breakup of surface-bound HCOOH into adsorbed HCO and OH fragments on the (110) face of molybdenum already carrying 2.7 N(CH3)2 per square nanometer, slab area 1.12 × 10⁻¹⁴ cm² per cell | harmonic transition-state theory on optB88-vdW//rev-vdW-DF2 (remark: the same calculation in rev-vdW-DF2 missed its lab check on clean surfaces' barriers; any barrier to entering the layer is left out) | common logarithm of the reaction probability per surface collision from the gas phase at 300 °C, layer blocking not included: 0.0
reaction Cu(dmap)2* → Cu(CH3N(CH3)CH2C(CH3)O)(dmap)* + H* on Al-terminated θ-CuAl2(001) precovered with 16.4 H per nm², 1.83 nm² cell, dmap: 1-dimethylamino-2-propoxide | harmonic transition-state theory on RPBE//rev-vdW-DF2 (remark: the saddle has no imaginary mode on a rigid slab; the surface itself rearranges; the layer rearranges into a higher form than its reference, and a lower one may exist; may include a further rebuilding of the surface; may be too fast, as any rise to the separated fragments isn't counted) | common logarithm of the reaction probability per surface collision from the gas phase at 300 °C, layer blocking not included: -20.2